DFT results

| Crystal | Space group | Case | Method | Remark | Result |
|---|---|---|---|---|---|
| HfSrAs2 | R-3m | - | r2SCAN+rVV10 | - | magnetic moment 0.00 μB per atom |
| MoTe3O9 (10-10) surface | P31c | - | PBEsol | - | IP 6.77 eV |
| wurtzite ZnS | P63mc | wavelength: 355, thickness: 2000, diameter: 50, bias: 3, gap: HSE06, bands: semilocal | a photodiode's simulation (drift-diffusion, with HSE06's gap and AMSET on r2SCAN's bands) | - | QE at 355 nm 0.00 % |
| Rb4O | I4/mmm | - | r2SCAN, from the optical spectrum | - | free-carrier plasma energy 2.68 eV |
| KNaLiAs | P21/m | - | HSE06 | - | calculated bandgap energy 1.01 eV |
| Cd2SeS | P3m1 | - | r2SCAN | - | magnetic moment 0.00 μB per atom |
| β-BiAsO4 | - | - | r2SCAN | - | mode-averaged longitudinal polar-optical phonon energy 50 meV; high-frequency dielectric constant ε∞ used in the polaron model 4.98; total (electronic + ionic) dielectric constant used for polaron modeling 33.2 |
| CoZnS2 | R3m | - | r2SCAN+rVV10 | - | mean atomic volume 18.6 Å³/atom |
| BaPo | P63/mmc | temperature: 900, bands: hse06, carriers: electrons, doping: 19 | AMSET without the carriers' screening of phonons (r2SCAN's bands fitted to HSE06's, with spin-orbit coupling) | - | electron mobility at 900 K (AMSET) 9 cm² V⁻¹ s⁻¹; electron drift mobility along the second-best axis at T = 900 K from AMSET 10 cm² V⁻¹ s⁻¹; POP share of the total electron scattering rate at 900 K (pure crystal) 97 %; intrinsic electron–polar-phonon scattering rate at 900 K 406.9 per ps; μe (n = 10¹⁹ cm⁻³, 900 K, AMSET) 9 cm² V⁻¹ s⁻¹; σ (AMSET, ne = 10¹⁹ cm⁻³, T = 900 K) 14 S/cm |
| Bi2SnMg4Ca (10-11) surface | P63/mmc | - | r2SCAN | perhaps lowered by a distortion | surface energy per unit area 0.55 J m-2 |
| RuBa4H10 | Cmmm | - | HSE06 | - | calculated bandgap energy 1.78 eV |
| Ti7Mg14O12N9 | P-3m1 | - | r2SCAN | - | Young modulus 369 GPa |